Relaxed structures from a DFT study of these cases:
- bulk polar (Pca21) Hf0.5Zr0.5O2; ordered alloy, stress-free
- bulk hcp Ru; stress-free
- a shorted capacitor of polar (Pca21) Hf0.5Zr0.5O2 (111) between Ru(0001) electrodes; 6 cation planes thick, ordered alloy, hcp Ru strained to fit the film, abrupt single-domain model

They can include metastable forms, forms that only their symmetry keeps from distorting, and reference structures, such as a clean host or a free molecule. Many lattices were held, and may come from another functional. Learned potentials proposed many of the starting structures, and made any amorphous part.

A periodic stack of film and electrode (14 Hf, 48 O, 42 Ru and 10 Zr atoms), relaxed in r2SCAN+rVV10 with its third lattice vector free:
114
Lattice="-3.4862 6.227 0 -7.2698 0 0 0.5077 -3.9821 30.8366" pbc="T T T"
Hf -8.94 3.224 0.147
O -3.51 1.999 0.476
O -9.025 5.388 0.909
O -6.925 2.939 0.951
O -0.635 0.4 1.695
O -4.581 3.768 1.913
O -3.314 0.001 2.056
O -9.121 3.206 2.247
Hf -3.547 2.047 2.731
O -5.464 1.172 2.762
Zr -7.273 2.098 2.874
Zr -8.661 5.281 2.976
Hf -5.157 5.35 3.065
O -6.929 4.115 3.489
O -1.75 1.215 3.796
O -3.211 5.114 3.866
O -4.093 2.539 4.619
O -4.578 -0.378 4.946
O -6.82 2.122 5.054
O -5.341 5.331 5.198
O -8.953 3.302 5.665
Hf -7.006 4.147 5.714
Zr -3.493 4.22 5.818
Zr -1.398 1.17 5.905
Hf -5.153 1.254 6.009
O -6.933 0.007 6.436
O -5.217 3.336 6.744
O -3.208 1.023 6.82
O -7.572 4.64 7.597
O -8.065 1.75 7.885
O -3.028 4.239 7.994
O -5.342 1.222 8.141
O -1.684 -0.8 8.587
Hf -7.012 0.04 8.661
Zr -3.498 0.109 8.771
Zr -4.882 3.3 8.854
Hf -8.636 3.375 8.962
O -3.149 2.124 9.387
O -5.228 -0.77 9.708
O -6.687 3.138 9.783
O -7.596 0.543 10.546
O -4.253 3.91 10.787
O -3.025 0.1 10.941
O -8.813 3.349 11.103
O -5.167 1.301 11.551
Hf -3.225 2.159 11.579
Zr -6.989 2.212 11.711
Zr -4.86 -0.828 11.82
Hf -1.356 -0.749 11.943
O -6.584 4.228 12.376
O -1.481 1.351 12.668
O -6.676 -0.905 12.758
O -3.892 2.814 13.348
O -4.172 -0.204 13.747
O -6.576 2.199 13.866
O -1.522 -0.709 14.135
O -8.624 3.52 14.428
Hf -6.718 4.273 14.573
Hf -8.311 1.313 14.737
Hf -10.494 4.303 14.656
Hf -4.865 1.375 14.779
O -6.526 0.118 15.307
O -2.932 1.612 15.416
O -4.991 3.403 15.466
Ru -5.892 0.38 17.382
Ru -3.094 1.349 17.448
Ru -6.327 -2.199 17.536
Ru -3.782 -1.332 17.47
Ru -1.135 -0.434 17.515
Ru -7.828 2.281 17.493
Ru -5.21 3.189 17.489
Ru -0.64 -1.925 19.536
Ru -5.299 -1.026 19.541
Ru -2.697 -0.153 19.514
Ru -7.338 0.759 19.519
Ru -4.733 1.62 19.467
Ru -9.366 2.514 19.542
Ru -6.772 3.43 19.542
Ru -6.371 -2.217 21.632
Ru -3.752 -1.319 21.633
Ru -1.142 -0.432 21.619
Ru -5.783 0.47 21.617
Ru -3.185 1.341 21.607
Ru -7.823 2.232 21.633
Ru -5.2 3.109 21.615
Ru -3.26 -2.82 23.749
Ru -0.675 -1.928 23.76
Ru -5.314 -1.041 23.751
Ru -2.687 -0.137 23.762
Ru -7.346 0.727 23.763
Ru -4.714 1.632 23.778
Ru -9.389 2.509 23.761
Ru -6.386 -2.217 25.842
Ru -3.754 -1.325 25.84
Ru -7.81 2.233 25.839
Ru -1.727 -3.117 25.896
Ru -8.432 -0.457 25.891
Ru -5.769 0.441 25.866
Ru -3.175 1.343 25.922
Ru -5.281 -1.042 27.835
Ru -7.32 0.708 27.844
Ru -3.263 -2.845 27.864
Ru -0.651 -1.991 27.907
Ru -9.277 2.611 27.885
Ru -2.741 -0.157 27.951
Ru -4.798 1.595 27.986
O -7.296 0.461 29.809
O -5.131 -2.92 29.997
O -0.562 -2.365 29.953
O -2.771 0.198 30.06
O -4.946 1.354 30.356
Zr -4.679 -0.804 30.717
Hf -3.016 2.2 30.681
Zr -6.826 2.221 30.751

A periodic stack of film and electrode (14 Hf, 48 O, 42 Ru and 10 Zr atoms), relaxed in r2SCAN+rVV10 with its third lattice vector free:
114
Lattice="-3.4862 6.227 0 -7.2698 0 0 -0.3587 3.1661 30.8382" pbc="T T T"
Hf -8.925 3.227 0.144
O -3.5 1.989 0.475
O -6.911 2.945 0.94
O -9.014 5.399 0.918
O -0.622 0.401 1.697
O -4.573 3.761 1.9
O -6.793 6.223 2.043
O -1.842 3.207 2.243
Hf -3.533 2.042 2.733
O -5.452 1.174 2.759
Zr -7.261 2.1 2.868
Zr -8.655 5.279 2.98
Hf -5.148 5.35 3.063
O -6.917 4.117 3.483
O -1.746 1.212 3.788
O -3.207 5.11 3.859
O -4.087 2.544 4.613
O -8.052 5.855 4.938
O -6.814 2.124 5.046
O -5.332 5.333 5.194
O -1.676 3.307 5.65
Hf -6.998 4.149 5.712
Zr -3.488 4.221 5.818
Zr -1.391 1.174 5.903
Hf -5.147 1.258 6.007
O -10.411 6.236 6.426
O -5.214 3.337 6.738
O -3.203 1.031 6.813
O -7.571 4.646 7.588
O -0.786 1.757 7.872
O -3.024 4.239 7.983
O -5.336 1.225 8.136
O -5.166 5.431 8.57
Hf -3.224 6.269 8.655
Zr -6.98 6.338 8.769
Zr -4.878 3.304 8.853
Hf -8.633 3.378 8.958
O -3.143 2.126 9.379
O -8.715 5.458 9.699
O -6.686 3.146 9.774
O -3.816 6.779 10.529
O -4.245 3.919 10.774
O -6.51 6.326 10.929
O -1.542 3.353 11.097
O -5.167 1.308 11.527
Hf -3.225 2.161 11.573
Zr -6.994 2.211 11.705
Zr -8.349 5.405 11.815
Hf -4.835 5.482 11.94
O -6.579 4.23 12.368
O -1.49 1.35 12.651
O -2.889 5.353 12.745
O -3.911 2.816 13.336
O -7.64 6.045 13.736
O -6.574 2.193 13.851
O -5.008 5.509 14.126
O -1.34 3.541 14.372
Hf -6.712 4.276 14.547
Zr -3.216 4.279 14.688
Zr -4.535 7.539 14.753
Hf -8.357 7.608 14.769
O -9.993 6.362 15.335
O -2.95 1.7 15.43
O -5.03 3.395 15.481
Ru -9.403 6.633 17.397
Ru -0.587 2.322 17.5
Ru -5.237 3.22 17.504
Ru -7.301 4.919 17.479
Ru -4.657 5.824 17.528
Ru -6.609 7.609 17.46
Ru -2.569 4.057 17.557
Ru -6.213 6.105 19.53
Ru -3.584 7.014 19.529
Ru -8.249 7.882 19.483
Ru -2.124 2.543 19.559
Ru -6.799 3.461 19.553
Ru -4.156 4.331 19.557
Ru -8.814 5.231 19.554
Ru -0.575 2.263 21.638
Ru -5.235 3.139 21.634
Ru -2.61 4.04 21.65
Ru -7.268 4.937 21.647
Ru -4.651 5.827 21.634
Ru -9.3 6.728 21.628
Ru -6.701 7.601 21.628
Ru -2.124 2.553 23.792
Ru -6.791 3.431 23.776
Ru -4.159 4.326 23.759
Ru -8.837 5.22 23.78
Ru -6.207 6.109 23.756
Ru -3.578 7.008 23.783
Ru -8.244 7.873 23.781
Ru -5.214 3.157 25.855
Ru -2.625 4.03 25.913
Ru -7.274 4.935 25.856
Ru -4.651 5.821 25.854
Ru -9.325 6.691 25.908
Ru -6.661 7.588 25.882
Ru -4.07 8.489 25.938
Ru -6.686 3.531 27.894
Ru -4.16 4.308 27.885
Ru -8.81 5.157 27.92
Ru -6.171 6.111 27.855
Ru -8.212 7.861 27.854
Ru -3.633 6.99 27.971
Ru -5.688 8.743 28.001
O -8.188 7.645 29.818
O -5.963 4.249 30.025
O -1.421 4.779 29.962
O -3.652 7.344 30.088
O -5.827 8.492 30.409
Hf -5.516 6.354 30.748
Hf -3.876 9.352 30.685
Hf -7.693 9.374 30.787
